DFT results

* aqueous-phase [SnF(OH)2]−, singlet trigonal-pyramidal species: B3LYP-D4/C-PCM with no outer waters Sn-F distance 2.110 Å, Sn–OH bond length 2.110 Å